B3LYP-D4/C-PCM with no outer waters predicts that the aqueous [PbF3]⁻ ion (trigonal pyramidal, spin multiplicity 1) has a bond length from Pb to F of 2.234 Å.